Calculated properties

Calculations on the gas-phase dissociative ionization e⁻ + SiF3I → SiF2I + F⁺ + 2 e⁻ with PBE0-D3(BJ)//ωB97X-D3(BJ) (remark: not checked against measurements) yield a thermochemical threshold energy at 0 K of 23.89 eV. Calculations on the reaction Mg(Me2amd)2* + 2 H* (on O) → Mg vacancy holding 2 H + Mg(Me2amd)2(g) (Me2amd = N,N'-dimethylacetamidinate) at a top Mg atom (originally bonded to 5 O) on clean MgO(100) (1.41 nm² slab cell) with HSE06-D3(BJ)//r2SCAN+rVV10 (remark: not checked against measurements; a state may be metastable) yield a desorption energy of the etch product of 3.30 eV. With r2SCAN-D4//ωB97X-D3(BJ), we obtain for the gas-phase dissociative electron attachment e⁻ + GaMe2(O2CH) → GaMe2 + O2CH⁻ (remark: not checked against measurements) a thermochemical threshold energy at 0 K of 1.57 eV. With RPBE//r2SCAN+rVV10, we obtain for the reaction Sc(OCH3)* + 2 F* → Sc vacancy + ScF2(OCH3)(g) at a top Sc atom (originally bonded to 5 F) on fivefold site on the (100) surface of ScF3 (1.62 nm² slab cell) (remark: not checked against measurements; the vacancy's form may be peculiar to r2SCAN+rVV10) a desorption energy of the etch product of 4.49 eV. Calculations on vacancy-containing SrHfO3 perovskite (1 Sr-site and 1 O-site vacancy in 8 formula units) (lowest-energy ordering sampled, stress-free Pm structure, pseudocubic axes labeled so that a ≤ b ≤ c) with PBEsol (remark: not checked against measurements) yield a lattice constant a of 4.064 Å, a lattice constant b of 4.071 Å, a lattice constant c of 4.089 Å, a volume per formula unit of 67.66 Å³, a mean bond angle at the anions that join octahedra of 158.9 degrees and a largest deviation of a cell angle from 90° of 0.5 degrees. With ωB97X-D3(BJ), we obtain for gaseous ZnHBr⁻ (doublet, anion of: bromohydridozinc) a zero-point energy of 0.133 eV. With PBEsol ΔSCF on r2SCAN+rVV10 geometries, we obtain for a Zr atom (in C9H24N3Zr; bonded to 3 N, and to 2 O of the surface) of the adsorbed product of the step O-H* + Zr(NEtMe)4 → O-Zr(NEtMe)3* + HNEtMe on OH-terminated m-ZrO2(-111) (4.5 bridging OH nm⁻²) (adsorption density 0.75 nm⁻²) (remark: not checked against measurements; the product may have lower forms; less sure for a transition metal in a compound) a core-level Zr 3d5/2 binding-energy shift (relative to Zr bonded to 4 N in gaseous Zr(NEtMe)4) of 0.13 eV. With scalar-relativistic PBE0, we obtain for a pair of neutral I and Tl atoms in vacuum (lowest state found, E(AB) − E(A) − E(B)) (remark: not checked against measurements) an interaction energy (0.4 Å apart) of 9113.2 eV, an interaction energy (0.45 Å apart) of 6400.9 eV, an interaction energy (0.5 Å apart) of 4655.8 eV, an interaction energy (0.6 Å apart) of 2621.3 eV, an interaction energy (0.7 Å apart) of 1527.1 eV and an interaction energy (0.8 Å apart) of 930.2 eV. Calculations on an unsupported 5-cation-layer Hf0.5Zr0.5O2 (111) slab cleaved from the monoclinic P21/c phase (alternating Hf and Zr planes, 4 O per surface per 49 Å² cell replaced by 2 F each) with PBEsol on r2SCAN+rVV10 geometries (remark: not checked against measurements) yield a surface energy (mean of both faces, relative to the crystal and free HF and H2O at 0 K) of -0.69 J/m², an energy relative to the bulk monoclinic (P21/c) phase and free HF and H2O at 0 K of -209.9 meV per cation, an energy change from the bare film (per O replaced by 2 F, taking up HF and giving off H2O, negative if favorable) of -1.549 eV and a magnitude of the difference between its faces' vacuum levels of 0.19 eV. With RPBE//rev-vdW-DF2, we obtain for SiH4(a) → SiH3(a) + H(a) on the Mo(111) facet (remark: not checked against measurements) a reaction energy (each species adsorbed separately) of -1.68 eV. With PBEsol, we obtain for polar orthorhombic (Pca21) Hf0.5Zr0.5O2 with Sr on 6.25% of the cation sites and compensating vacancies on 3.12% of the O sites (ε_biax = 0%, (111) film, one Hf15Zr15Sr2O62 SQS, monodomain, axes: 1 long, 3 along P (P = 0 in fluorite)) (remark: not checked against measurements) a piezoelectric constant e33 of -1.34 C/m², a piezoelectric constant e31 of -1.13 C/m², a piezoelectric constant e32 of -1.71 C/m², a piezoelectric constant e15 of -0.26 C/m² and a piezoelectric constant e24 of 0.57 C/m². With r²SCAN, we obtain for an O atom (of a hydroxyl; neighbours In at 2.14 Å (which has 6 O), In at 2.25 Å (6 O), In at 2.27 Å (6 O); H at 0.995 Å; 0.99 Å from the defect) at an O vacancy holding two H (charge +2; as one H on metal and a hydroxyl; the missing O was bonded to 1 In and 2 Ga; nearest metals In at 1.8 Å, Ga at 1.8 Å, Ga at 2.7 Å, Ga at 2.9 Å and Ga at 3.5 Å) in indium gallium oxide (amorphous, 3 In per 1 Ga) (remark: not checked against measurements; a learned potential made the glass; without the cell's charged background, about 0.2 eV higher per unit of positive charge; with the core hole its sign may differ) an initial-state O 1s binding-energy shift (relative to its element's mean in the defect-free film) of 0.83 eV and an initial-state O 1s binding-energy shift (relative to the same atom without the defect) of 1.11 eV. Calculations on an In atom (neighbours O at 2.07, 2.10, 2.12, 2.15 and 2.29 Å; nearest metal In at 3.21 Å; 3.31 Å from the defect) at an O vacancy holding one H (charge 0; as H on metal; the missing O was bonded to 2 In, 1 Ga and 1 Zn; nearest metals In at 2.0 Å, In at 2.0 Å, In at 2.6 Å, In at 3.3 Å and Ga at 3.5 Å) in amorphous In-Ga-Zn oxide (In:Ga:Zn = 5:1:3) with HSE06 on r2SCAN geometries (remark: not checked against measurements; a learned potential made the glass; the structure isn't a minimum in HSE06; it may ionize in a larger cell; this method's Ga and In couplings were 30 to 70% too small in two measured radicals; the isotropic part lacks core polarization; this form is never the stable one in HSE06) yield an isotropic ¹¹⁵In hyperfine coupling of 163 MHz, a principal ¹¹⁵In hyperfine value (smallest in size) of 161 MHz, a principal ¹¹⁵In hyperfine value (middle in size) of 162 MHz and a principal ¹¹⁵In hyperfine value (largest in size) of 167 MHz. With B2GP-PLYP-D3(BJ)//ωB97X-D3(BJ), we obtain for the gas-phase dissociative ionization e⁻ + InH2(OEt) → InH(OEt) + H⁺ + 2 e⁻ (remark: not checked against measurements) a thermochemical threshold energy at 0 K of 16.42 eV. With r²SCAN, we obtain for a single interstitial Pt atom in a-TaN (optimized from starting points in the largest free-volume pockets, avg. over sites) (remark: a learned potential made the glass) a Bader charge of Pt (at rest) of -0.89 e, a Bader volume of Pt (at rest) of 20.9 Å³, a magnetic moment of Pt (at rest) of 0.0 μB and a distance from Pt to its nearest atom (at rest) of 2.26 Å. With TASK, we obtain for a V_O centre in the near-interface region of the SiO2/4H-SiC(11-20) system (d = 3.9 Å from interface 1 into a-SiO2, local coordination 2 × Si) (remark: one site in one model; one charge is only metastable; not converged with the cell's size; the same calculation in HSE06 missed its lab check) a transition level above valence band of 4H-SiC (+2/0) of -0.77 eV. Calculations on a substitutional C atom next to H at an interstitial site in silicon (charge +1, C3v symmetry, local vibrational mode: the 3rd highest of 4, 2-fold degenerate) with r²SCAN yield a share of the mode's kinetic energy (on the defect's C) of 0.65, a share of the mode's kinetic energy (on the defect's H) of 0.09, a share of the mode's kinetic energy (on a Si 1.99 Å from the defect's C, the highest in share of 3 such) of 0.08, a share of the mode's kinetic energy (on a Si 1.99 Å from the defect's C, the 2nd highest in share of 3 such) of 0.08 and a share of the mode's kinetic energy (on a Si 1.99 Å from the defect's C, the 3rd highest in share of 3 such) of 0.08. Calculations on an O atom (bonded to 1 Ga and 2 Zn; to 1 In, 1 Ga and 2 Zn without the defect; 2.75 Å from the defect) at interstitial H (charge -1; as H on metal; nearest metals Zn at 1.7 Å, In at 1.9 Å, Zn at 2.7 Å, Ga at 2.9 Å and Zn at 3.4 Å) in amorphous In-Ga-Zn oxide (In:Ga:Zn = 1:1:2) with LAK on r2SCAN geometries (remark: such values missed their lab check; a learned potential made the glass; usually not the lowest form at this charge; includes a lasting rearrangement of the glass) yield a quadrupole coupling C_Q of ¹⁷O of -2.68 MHz. With PBEsol, we obtain for a 4-atom Mo cluster on the bare (001) surface of tetragonal, β-Mo2N-type W2N (most stable of the structures adsorbed flat) (remark: the surface is metastable, as it has a lower form) a shortest Mo-Mo distance within the cluster of 2.42 Å, a shortest distance to a surface N atom of 2.09 Å, a net Bader charge on the cluster of 0.39 e, a net Hirshfeld spin moment on the cluster of 0.0 μB and an adhesion energy against the free cluster frozen in this shape (positive if bound) of 13.36 eV. With r²SCAN, we obtain for an In atom (neighbours O at 2.14, 2.16, 2.18, 2.20 and 2.25 Å; nearest metal Ga at 2.96 Å; 2.13 Å from the defect) with the most spin in its sphere at an O vacancy (charge +1; the missing O was bonded to 1 In and 2 Ga; nearest metals Ga at 2.1 Å, In at 2.1 Å, Ga at 2.6 Å, Ga at 2.9 Å and Ga at 3.4 Å) in indium gallium oxide (amorphous, 1 In per 5 Ga) (remark: not checked against measurements; a learned potential made the glass; it may ionize in a larger cell; this method's Ga and In couplings were 30 to 70% too small in two measured radicals; the isotropic part lacks core polarization; this form is never the stable one in HSE06) an isotropic ¹¹⁵In hyperfine coupling of 2830 MHz, a principal ¹¹⁵In hyperfine value (smallest in size) of 2789 MHz, a principal ¹¹⁵In hyperfine value (middle in size) of 2791 MHz and a principal ¹¹⁵In hyperfine value (largest in size) of 2912 MHz. With ωB97M-V without VV10//ωB97X-D3(BJ), we obtain for gaseous SiF(NMe2)2 (name: bis(dimethylamido)fluorosilicon) a dipole moment of 2.14 D. With RPBE at r2SCAN's lattice, we obtain for a substitutional Hf impurity at the Al site next to H at an interstitial site in α-aluminium oxide (space group #167) (charge -1, C1 but nearly C3 symmetry, local vibrational mode: the 3rd highest of 3) a harmonic wavenumber of 1120 cm-1. With RPBE//rev-vdW-DF2, we obtain for the reaction Ir(Cp)* → Ir* + (Cp)* on Ir(111) (remark: this method puts whole depositions too far uphill) a reaction energy (each species adsorbed separately) of 1.27 eV. Calculations on the gas-phase reaction Al(C2H5)2(CH3O) → Al(C2H5)2 + CH3O with optB88-vdW//PBE0-D3(BJ) (remark: not checked against measurements) yield a reaction enthalpy at 298 K of 459.4 kJ/mol. Calculations on the reaction HF(g) → F(surface) + 1/2 H2(g) on clean InP(110) surface after uptake of 4.1 F atoms/nm² (1.47 nm² slab cell) with RPBE//r2SCAN+rVV10 (remark: r2SCAN+rVV10 missed its lab check on metals; a rebuilt layer, which a real surface needn't reach) yield a mean reaction energy (from zero up to this coverage) of -0.33 eV. With r²SCAN, we obtain for an O atom (bonded to 3 In and 1 Ga; 2.49 Å from the defect) at interstitial H (charge +1; as a hydroxyl; nearest metals In at 2.4 Å, In at 2.5 Å, Ga at 2.6 Å, In at 2.8 Å and In at 3.0 Å) in amorphous multicomponent oxide with In, Ga and Zn cations in a mole ratio of 2:1:1 (remark: not checked against measurements; a learned potential made the glass; without the cell's charged background, about 0.2 eV higher per unit of positive charge; with the core hole its sign may differ) an initial-state O 1s binding-energy shift (relative to its element's mean in the defect-free film) of 0.30 eV and an initial-state O 1s binding-energy shift (relative to the same atom without the defect) of 0.10 eV. Calculations on CH2CCHCCH adsorbed on the Al-terminated RuAl(100) surface with rev-vdW-DF2 (remark: this method missed its lab check on binding energies) yield a harmonic free energy of adsorption at 10 Pa (200 °C) of -1.53 eV, a harmonic free energy of adsorption at 10 Pa (300 °C) of -1.20 eV and a harmonic free energy of adsorption at 10 Pa (400 °C) of -0.88 eV. Calculations on CH3NHCH2(a) → CH3NHCH(a) + H(a) on the Ru(0001) facet with rev-vdW-DF2 yield a C-H distance in the transition state (breaking bond) of 1.59 Å, a magnitude of the transition state's imaginary frequency (rigid slab) of 826 cm-1, a net Bader charge on the adsorbate in the transition state of -0.26 e and a zero-point correction to the forward barrier of -0.12 eV. Calculations on a substitutional Rh impurity at the Al site in cubic scandium trialuminide (space group #221) (Δμ_i ≤ 0 and vacancy E_f ≥ 0 as the only bounds on the rich limits, no limits from other compounds) with r²SCAN (remark: not checked against measurements) yield a solution energy (Al-rich, Rh from bulk Rh) of -1.37 eV and a solution energy (Sc-rich, Rh from bulk Rh) of -2.02 eV. Calculations on pseudomorphic Mo on bare ZrN(100) with rev-vdW-DF2 (remark: the same calculation in r2SCAN+rVV10 missed its lab check on wetting) yield an energy per atom to add monolayer 1 from the unstrained bulk metal (negative if it wets) of 2.06 eV, an energy per atom to add monolayer 2 from the unstrained bulk metal of -0.94 eV, an energy per atom to add monolayer 3 from the unstrained bulk metal of 0.39 eV, a change in surface energy from the first monolayer, against the bulk metal of 3.15 J/m² and a binding energy per atom of the first monolayer against free atoms (positive if bound) of 4.70 eV. Calculations on gaseous TaF2Cl3 (name: trichlorodifluorotantalum) with ωB97X-D3(BJ) yield a zero-point energy of 0.230 eV, a lowest harmonic wavenumber of 74 cm-1 and a highest harmonic wavenumber of 678 cm-1. Calculations on gaseous NbFCl (name: chlorofluoroniobium) with binary-encounter-Bethe (BEB) theory on Hartree-Fock orbitals with an ωB97M-V threshold (remark: not checked against measurements; Hartree-Fock's electronic state may differ from DFT's) yield a total electron-impact ionization cross section at 70 eV of 8.57 Å², a total electron-impact ionization cross section at 100 eV of 8.42 Å², a total electron-impact ionization cross section at 200 eV of 6.84 Å², a total electron-impact ionization cross section at 500 eV of 4.12 Å² and a total electron-impact ionization cross section at 1000 eV of 2.53 Å².